Computed values

According to HSE06 on r2SCAN+rVV10 geometries, Ge-substituted Al<sub>0.75</sub>Sc<sub>0.25</sub>N in the rocksalt structure (cation-site occupancy: 12.5% Ge, 4.17% compensating vacancies) (unstressed, disorder represented by a single Al<sub>28</sub>Sc<sub>12</sub>Ge<sub>6</sub>N<sub>48</sub> quasirandom cell) (remark: this method missed its lab check) has a theoretical band-gap energy (counting any defect levels) of 3.13 eV.

At the HSE06 hybrid DFT level, Y:ZrO<sub>2</sub> (polar Pca2_1, 12.5% cation substitution, dopants clustered on adjacent sites, compensating vacancies on 3.12% of O sites) (no external stress, supercell composition Zr<sub>28</sub>Y<sub>4</sub>O<sub>62</sub>) (remark: not checked against measurements; the polar phase is strongly distorted) shows a theoretical band-gap energy (counting any defect levels) of 5.42 eV.

According to r2SCAN+rVV10, the MoSSe/MoSe<sub>2</sub> heterobilayer with AbA CbC stacking (top layer S-Mo-Se from the bottom up) (stacking notation starts at the bottom, capitals mark anions, common in-plane lattice imposed on the layers) (remark: not checked against measurements) has a theoretical band-gap energy of 0.85 eV.

According to HSE06 on r2SCAN+rVV10 geometries, NaCl-type AlN with 16.7% Zn and 16.7% Ti substitution on the cation sublattice (unstressed, disorder represented by a single Al<sub>32</sub>Zn<sub>8</sub>Ti<sub>8</sub>N<sub>48</sub> quasirandom cell) (remark: this method missed its lab check) has a theoretical band-gap energy (counting any defect levels) of 1.95 eV.